Computed values

Mn$_{3}$Fe$_{2}$RuAs$_{3}$ in Amm2, +1.6% [100] uniaxial strain, lateral dimensions fixed
functional: PET-OMat-S (machine-learned potential)
strain energy E$_{s}$: 2.287 meV/atom
applied uniaxial stress (σ > 0 for tension): 3.285 GPa

BaMoS$_{4}$ in I4$_{1}$/a, uniaxial [001] strain of -1%
functional: PET-MAD-S 1.6+D3(BJ) (machine-learned potential)
strain energy E$_{s}$: 0.283 meV/atom
applied uniaxial stress (σ > 0 for tension): -0.339 GPa

LiRh$_{3}$ in Imm2, +1.6% biaxial strain parallel to (100), zero out-of-plane strain
functional: DFT (PBE)
remark: doubtful
strain energy E$_{s}$: 8.340 meV/atom

ordered Sn$_{0.5}$Si$_{0.5}$O$_{2}$ in C222$_{1}$, +2% biaxial strain parallel to (001), zero out-of-plane strain
functional: MACE-MPA-0 (machine-learned potential)
strain energy E$_{s}$: 1.987 meV/atom
mean in-plane normal stress in the tension-positive convention: 0.876 GPa

W$_{3}$Mo$_{3}$B$_{2}$P$_{2}$ in Amm2, +2% biaxial strain parallel to (001), zero out-of-plane strain
functional: PET-MAD-S 1.6 (machine-learned potential)
strain energy E$_{s}$: 17.75 meV/atom
mean in-plane normal stress in the tension-positive convention: 10.78 GPa

WRuO$_{4}$ in Cmmm, (001)-plane biaxial strain: -2.4%
functional: PET-MAD-S 1.6 (machine-learned potential)
strain energy E$_{s}$: 11.78 meV/atom
mean in-plane normal stress in the tension-positive convention: -6.199 GPa

ordered Hf$_{0.75}$Zr$_{0.25}$O$_{2}$ in P1, (001)-plane biaxial strain: +0.75%
functional: MACE-MPA-0 (machine-learned potential)
strain energy E$_{s}$: 1.842 meV/atom
mean in-plane normal stress in the tension-positive convention: 3.386 GPa

graphite (C) in P63/mmc, +2% biaxial strain in the (0001) plane, other dimensions held
functional: DFT-LDA
strain energy E$_{s}$: 26.67 meV/atom
mean in-plane normal stress in the tension-positive convention: 23.57 GPa

YScInN$_{3}$ in I4mm, -3% biaxial strain parallel to (100), zero out-of-plane strain
functional: DFT (PBE)
strain energy E$_{s}$: 32.67 meV/atom
mean in-plane normal stress in the tension-positive convention: -13.98 GPa

TiSnSe4, sheet, +1.6% biaxial strain in its plane
functional: DFT (PBE)
strain energy E$_{s}$: 4.948 meV/atom
mean normal membrane stress (tension positive): 1.075 N/m

InAl$_{5}$N$_{6}$ in P3m1, (0001)-plane biaxial strain: -1.6%
functional: DFT-LDA
strain energy E$_{s}$: 8.215 meV/atom
mean in-plane normal stress in the tension-positive convention: -7.145 GPa

WSnS$_{4}$ in P-6m2, (0001)-plane biaxial strain: -2.4%
functional: PBE+D3(BJ)
strain energy E$_{s}$: 18.64 meV/atom
mean in-plane normal stress in the tension-positive convention: -6.539 GPa